- short-circuited Rh(111)/Hf0.5Zr0.5O2(111)/Rh(111) capacitor with the film in the ferroelectric Pca2_1 phase, 6 cation planes thick, ordered alloy, fcc Rh strained to fit the film, abrupt single-domain model, polarization counted from cubic fluorite, with 1/2 O added for each outermost cation at its top interface, polarized toward the top interface: RPBE on r²SCAN+rVV10 geometries (remark: not checked against measurements; includes any change in the interface's reconstruction) energy of the oxidized interface relative to the stoichiometric one (uncorrected, referenced to O2 at 0 K) -1.77 eV per O added
- shorted metal-ferroelectric-metal structure of Pca2_1 ZrO2(001) with W(110) as top and bottom electrodes, 8 cation planes thick, bcc W strained to fit the film, abrupt single-domain model, polarization counted from cubic fluorite, with 1/2 O added for each outermost cation at its top interface, polarized away from the top interface: RPBE on r²SCAN+rVV10 geometries (remark: not checked against measurements; includes any change in the interface's reconstruction) energy of the oxidized interface relative to the stoichiometric one (uncorrected, referenced to O2 at 0 K) -3.43 eV per O added